A bismuth-for-tellurium substitution (BiTe) (next to 3 Ti) in a sheet of TiPtSe$_{2}$Te$_{2}$ (substitution level 1/8) was studied in PBEsol, where its mean density of states in a window of roughly ±0.4 eV centred on E$_{F}$ equals 0.406 states/eV per atom.

Within r²SCAN+D3(BJ)-ATM, a sheet of Ti$_{2}$Sn$_{2}$S$_{4}$Te$_{3}$Se is found to have a mean density of states in a window of roughly ±0.4 eV centred on E$_{F}$ of 0.332 states/eV per atom and an E$_{mix}$ (reference: TiSnS$_{2}$Se$_{2}$ and TiSnS$_{2}$Te$_{2}$ sheets of the same type) of 2.497 meV per atom.

LiSr4Mg [I422] was studied in PBEsol, where its mean density of states in a window of roughly ±0.4 eV centred on E$_{F}$ equals 1.129 states/eV per atom.

Within PBE, an oxygen-for-nitrogen substitution (ON) in rhombohedral Ti$_{2}$CN [R$\bar{3}$m, rhombohedral] (14.3% O-doped) is found to have a mean density of states in a window of roughly ±0.4 eV centred on E$_{F}$ of 0.337 states/eV per atom.

A palladium-for-nickel substitution (PdNi) in orthorhombic HfNiSi$_{2}$ [Pmn2$_{1}$, orthorhombic] (12.5% Pd-doped) was studied in rVV10, where its mean density of states in a window of roughly ±0.4 eV centred on E$_{F}$ equals 0.311 states/eV per atom.

Within PBEsol, tetragonal Cd$_{2}$SeS [P4/mmm, tetragonal] (remark: doubtful) is found to have a mean density of states in a window of roughly ±0.4 eV centred on E$_{F}$ of 0.113 states/eV per atom.

A neutral Zn vacancy (next to 12 Zn) in PdZn3 [P-6m2] (36-atom cell) was studied in PBEsol, where its mean density of states in a window of roughly ±0.4 eV centred on E$_{F}$ equals 0.348 states/eV per atom.

Within vdW-DF-C09, a neutral sulfur interstitial (S$_{\mathrm{i}}$) in trigonal PtSSe [P$\bar{3}$m1, trigonal] (24-site supercell) is found to have a mean density of states in a window of roughly ±0.4 eV centred on E$_{F}$ of 0.183 states/eV per atom.